DFT-r2SCAN predicts that the potassium lithium magnesium oxide KLiMgO2 (C2/m) has an energy above hull of 11 meV/atom, a cohesive energy of 4.09 eV/atom and a density of 2.63 g/cm³.

DFT-r2SCAN predicts that IrAl3 intermetallic (P4_2/mnm) has a volume of 17 Å³ per atom.

r²SCAN+rVV10 gives CdZn3Se4 (P-4m2) a hole mass (in the ab plane) of 0.63 m_e and a hole mass (along c) of 0.75 m_e.

r²SCAN+U predicts that the lanthanum magnesium molybdenum oxide La4MgMo2O12 (P-1) has an energy of formation of -3.1 eV per atom.